| crystal | symmetry | method | remark | ΔH<sub>f</sub> [eV per atom] |
|---|---|---|---|---|
| VTaNbC3 | P3m1 | WC | doubtful: it includes the strain energy of another functional's geometry | -0.57 |
| CuZnO<sub>2</sub> | F-43m, No. 216 | revPBE | - | -0.91 |
| Co<sub>3</sub>Pt<sub>2</sub>Ni<sub>3</sub> | P4mm, No. 99 | rev-vdW-DF2 | - | -0.06 |
| Fe<sub>3</sub>Cu<sub>3</sub>Sb<sub>2</sub> | P-4m2, No. 115 | DFT-r2SCAN | - | 0.20 |
| Sc<sub>2</sub>YN<sub>3</sub> | I4/mmm, No. 139 | PET-MAD-S 1.6 (machine-learned potential) | - | -2.08 |
| Cu<sub>3</sub>Zn<sub>2</sub>S<sub>5</sub> | I4/mmm, No. 139 | DFT-PBEsol | - | -0.30 |
| TaGeC2 | P63mc | DFT (LDA) | - | 0.39 |
| NiAgCu<sub>2</sub> | P4mm, No. 99 | DFT-PBEsol | - | 0.11 |
| Ga<sub>5</sub>AlN<sub>3</sub>Sb<sub>3</sub> | R3, No. 146 | DFT-PBEsol | - | 0.10 |
| Ga<sub>3</sub>P<sub>2</sub>As | Imm2, No. 44 | DFT-PBE | - | -0.42 |
| Hf<sub>2</sub>TiC<sub>3</sub> | I4/mmm, No. 139 | PET-MAD-S 1.6 (machine-learned potential) | - | -1.06 |
| Sc<sub>2</sub>BN<sub>3</sub> | I4/mmm, No. 139 | PET-MAD-S 1.6 (machine-learned potential) | - | -0.98 |